Computed values

Calculations on NbTiSb in I4mm with r2SCAN yield a θD^el of 405.4 K.
With optPBE-vdW, we obtain for La2Cs2SSe3 in P3m1 a θD^el of 197.4 K.
Calculations on Sc5AsTe4 in Immm with r2SCAN yield a θD^el of 289.4 K.
Calculations on Sb4N6O in Pnnm with r2SCAN yield a θD^el of 281.8 K.
With r2SCAN, we obtain for SnFeLaSrO6 in Pc (remark: not the ground state) a θD^el of 497.4 K.
Calculations on ZrTe3Se in Ama2 with HSE06 yield a θD^el of 216.2 K.
Calculations on KCsGe2H6 in Pm (fixed RbKGe2H6 cell) with HSE06 yield a θD^el of 193.2 K.
Calculations on Ga5NPAs3 in Cm with PET-OMat-S+D3(BJ) (machine-learned potential) yield a θD^el of 376.5 K.
Calculations on PdIr in I4_1/amd with PBEsol yield a θD^el of 379.4 K.
With r2SCAN, we obtain for GaAl3P3As in P3m1 a θD^el of 477.8 K.
Calculations on SnAuPd2 in P4/mmm with optB88-vdW yield a θD^el of 178.1 K.
With r2SCAN, we obtain for Hg2Be3S4Se in I-4m2 a θD^el of 312.8 K.
Calculations on Zr2NbCo2 in Immm with HISS yield a θD^el of 314.6 K.
With r2SCAN, we obtain for B3Al3As2Sb4 in P3m1 a θD^el of 336.9 K.
With GFN1-xTB (tight binding), we obtain for AlGaP2 in C2/m a θD^el of 370.1 K.
Calculations on VKSe2 in P6_3/mmc with SG4 yield a θD^el of 343.9 K.
With PET-MAD-S 1.6 (machine-learned potential), we obtain for Al4Ag5 in I4/mmm a θD^el of 219.8 K.
Calculations on Ru4ZrLu3 in C2/m with PBEsol yield a θD^el of 305.1 K.
Calculations on Co3Zr in Pm-3m (fixed ZrIr3 cell) with PBEsol yield a θD^el of 303.1 K.
Calculations on SnCa2Te3 in P-3m1 with PBEsol yield a θD^el of 230.6 K.
With HSE06, we obtain for NbMn2NiO6 in P1 a θD^el of 523.4 K.
With PBEsol, we obtain for PtZnRh6 in Cmmm a θD^el of 442.6 K.
With PET-OMat-S (machine-learned potential), we obtain for Cu6AgRh in Pmm2 a θD^el of 306.3 K.
Calculations on TiSe in P-6m2 with r2SCAN yield a θD^el of 480.6 K.